Within DFT-PBE, orthorhombic ReNbB in Fmmm (+3% [001] uniaxial strain, lateral dimensions fixed) is found to have an average nearest-neighbor distance of 2.407 angstrom, a shortest center-to-vertex distance in the Nb coordination polyhedron of 2.468 angstrom and a maximum distance from Nb to its first-shell neighbors of 3.111 angstrom.

monoclinic NbAlO4 in P2/c was studied in DFT-r2SCAN, where its electron band mass equals 1.41 m_e.

Within DFT-r2SCAN, cubic SiIn in Fm-3m is found to have an average volume per atom of 21.9 A^3/atom.

Within WC, orthorhombic Sn2CuAu in Pmma is found to have a calculated Eg of 0.00 eV.

L12 LaTl3 in Pm-3m was studied in DFT-r2SCAN, where its calculated Eg equals 0.00 eV. When it is measured, the band gap is 0 eV (AuCu3 type, a metal, no gap).

CsCl-type LaMg ((001) in-plane biaxial strain of -1%) was studied in r2SCAN+D3(BJ)-ATM, where its average DOS within approximately ±0.2 eV of the Fermi level equals 0.989 states/eV per atom, its average vF equals 3.718 10⁵ m/s, its E_strained − E_unstrained equals 0.849 meV atom⁻¹ and its mean in-plane normal stress in the tension-positive convention equals -0.452 GPa.

orthorhombic Ni4CoSi10 in Immm was studied in PET-OMat-S (machine-learned potential), where its average volume per atom equals 13.1 A^3/atom.

hexagonal Hf3P2S3 in P-62m was studied in MACE-MPA-0 (machine-learned potential), where its incompressibility equals 102 GPa.